Computed values

DFT-PBEsol run on Co2MnPd in P4/nmm finished: mass density = 9.828 g/cc, nearest-neighbor distance averaged over all atoms = 2.435 Å, cell parameter a = 2.784 Å, lattice constant c = 12.17 Å, mean Mn-site bond distance (CN = 12) = 2.526 Å
DFT-r2SCAN run on Th3P4-type La3Te4, -1% uniaxial strain parallel to [110] finished: mass density = 6.742 g/cc, nearest-neighbor distance averaged over all atoms = 3.266 Å, shortest Te–X distance (X in the first shell) = 3.262 Å, d_max from Te to its first coordination shell = 3.702 Å, mean strain normal to the load axis = 0.303 %
DFT-PBEsol run on MnFe2Co4Ni2 in P3m1 (remark: doubtful) finished: mass density = 9.204 g/cc, nearest-neighbor distance averaged over all atoms = 2.435 Å, cell parameter a = 2.443 Å, lattice constant c = 18.14 Å, mean Ni-site bond distance (CN = 12) = 2.457 Å
DFT-r2SCAN run on MnFe2Si in P4/mmm finished: mass density = 6.860 g/cc, nearest-neighbor distance averaged over all atoms = 2.429 Å
r2SCAN+rVV10 run on Mo2SnS3Se3 in P3m1 finished: mass density = 5.667 g/cc, nearest-neighbor distance averaged over all atoms = 2.522 Å, cell parameter a = 3.457 Å, lattice constant c = 18.22 Å, mean Mo-site bond distance (CN = 6) = 2.535 Å
DFT-r2SCAN run on Hf2Si in Pnma finished: mass density = 11.23 g/cc, nearest-neighbor distance averaged over all atoms = 2.706 Å, cell parameter a = 7.050 Å, unit cell dimension b = 3.829 Å, lattice constant c = 8.434 Å, shortest interatomic distance involving Hf = 2.662 Å; vs expt.: Hf2Si (tetragonal, I4/mcm): density = 11.7 g/cm³ (calculated from lattice constants)
DFT-PBEsol run on Cs2Al2Se3S in Pm finished: mass density = 3.381 g/cc, nearest-neighbor distance averaged over all atoms = 2.636 Å, cell parameter a = 7.367 Å, unit cell dimension b = 6.009 Å, lattice constant c = 7.426 Å, ∠(a, c) of the conventional cell = 118.4 °
DFT-r2SCAN run on LuV2O6 in C2/m finished: mass density = 4.980 g/cc, nearest-neighbor distance averaged over all atoms = 1.798 Å, cell parameter a = 10.18 Å, unit cell dimension b = 3.607 Å, lattice constant c = 6.939 Å, ∠(a, c) of the conventional cell = 102.7 °
DFT-r2SCAN run on TiOF2 in C2/c finished: mass density = 3.266 g/cc, nearest-neighbor distance averaged over all atoms = 1.897 Å, cell parameter a = 8.813 Å, unit cell dimension b = 5.312 Å, lattice constant c = 5.449 Å, ∠(a, c) of the conventional cell = 125.7 °; vs expt.: TiOF2 (cubic, Pm-3m): density = 3.09 g/cm³ (X-ray diffraction)
r2SCAN+rVV10 run on CoMnO2F2 in Cmmm (remark: not the ground state) finished: mass density = 4.845 g/cc, nearest-neighbor distance averaged over all atoms = 1.916 Å, cell parameter a = 6.050 Å, unit cell dimension b = 6.982 Å, lattice constant c = 2.983 Å, mean Co-site bond distance (CN = 6) = 1.974 Å
DFT-r2SCAN run on TiWAl10 in P312 finished: mass density = 4.476 g/cc, nearest-neighbor distance averaged over all atoms = 2.757 Å, cell parameter a = 4.895 Å, lattice constant c = 8.966 Å, mean Ti-site bond distance (CN = 12) = 2.811 Å
DFT-r2SCAN run on Ba2ZnB2O6 in R-3m finished: mass density = 5.524 g/cc, nearest-neighbor distance averaged over all atoms = 1.702 Å, cell parameter a = 5.365 Å, lattice constant c = 16.55 Å, mean Zn-site bond distance (CN = 6) = 2.137 Å
r2SCAN+D3(BJ) run on TiMo3SSe7 in Pm finished: mass density = 6.242 g/cc, nearest-neighbor distance averaged over all atoms = 2.499 Å, cell parameter a = 5.786 Å, unit cell dimension b = 3.315 Å, lattice constant c = 12.77 Å, ∠(a, c) of the conventional cell = 90.13 °
DFT-r2SCAN run on CdHg3S4 in P-43m, under biaxial strain of -1.5% in the (110) plane finished: mass density = 6.824 g/cc, nearest-neighbor distance averaged over all atoms = 2.544 Å, shortest Hg–X distance (X in the first shell) = 2.551 Å, d_max from Hg to its first coordination shell = 2.568 Å, out-of-plane strain ε_⊥ for the (110) orientation = 1.645 %
DFT-r2SCAN run on HfZrTaO6 in I4mm finished: mass density = 9.487 g/cc, nearest-neighbor distance averaged over all atoms = 2.164 Å, cell parameter a = 3.572 Å, lattice constant c = 15.00 Å, mean Ta-site bond distance (CN = 8) = 2.153 Å
DFT-PBEsol run on Ca2PtCuAl4 in Amm2 finished: mass density = 4.889 g/cc, nearest-neighbor distance averaged over all atoms = 2.611 Å, cell parameter a = 7.068 Å, unit cell dimension b = 4.145 Å, lattice constant c = 10.36 Å, average first-shell bond length around the Ca site = 3.360 Å
DFT-r2SCAN run on Sc3RuIr2Pb3 in P-62m finished: mass density = 11.79 g/cc, nearest-neighbor distance averaged over all atoms = 2.825 Å, cell parameter a = 7.804 Å, lattice constant c = 3.316 Å, mean Pb-site bond distance (CN = 12) = 3.054 Å
DFT-r2SCAN run on Nb4B2GeSe in P-6m2 finished: mass density = 7.533 g/cc, nearest-neighbor distance averaged over all atoms = 2.382 Å, cell parameter a = 3.362 Å, lattice constant c = 12.27 Å, mean Ge-site bond distance (CN = 12) = 3.039 Å
DFT-PBEsol run on PbS in I4/mmm finished: mass density = 7.755 g/cc, nearest-neighbor distance averaged over all atoms = 2.923 Å, cell parameter a = 4.186 Å, lattice constant c = 5.846 Å, mean Pb-site bond distance (CN = 4) = 2.942 Å; vs expt.: PbS (galena, Fm-3m): density = 7.58 g/cm³
DFT-r2SCAN run on GaAl2Bi3 in P3m1 finished: mass density = 6.458 g/cc, nearest-neighbor distance averaged over all atoms = 2.752 Å, cell parameter a = 4.483 Å, lattice constant c = 22.18 Å, mean Bi-site bond distance (CN = 4) = 2.754 Å
DFT-HSE06 run on HgZnSe2 in Pmc2_1 finished: mass density = 6.727 g/cc, nearest-neighbor distance averaged over all atoms = 2.521 Å, cell parameter a = 4.173 Å, unit cell dimension b = 7.283 Å, lattice constant c = 6.886 Å, mean Hg-site bond distance (CN = 4) = 2.666 Å
DFT-PBEsol run on EuFe5 in P6/mmm finished: mass density = 8.690 g/cc, nearest-neighbor distance averaged over all atoms = 2.482 Å, cell parameter a = 4.962 Å, lattice constant c = 3.863 Å, average first-shell bond length around the Fe site = 2.430 Å
DFT-PBEsol run on Cs2WBr6 in Fm-3m finished: mass density = 5.251 g/cc, nearest-neighbor distance averaged over all atoms = 2.788 Å, cell parameter a = 10.55 Å, mean W-site bond distance (CN = 6) = 2.518 Å; vs expt.: a = 10.7 Å (cubic)
DFT-r2SCAN run on La3Cu3Bi4 in I-43d, +1% uniaxial strain along [110] finished: mass density = 9.306 g/cc, nearest-neighbor distance averaged over all atoms = 2.883 Å, shortest La–X distance (X in the first shell) = 3.084 Å, d_max from La to its first coordination shell = 3.567 Å, mean strain normal to the load axis = -0.225 %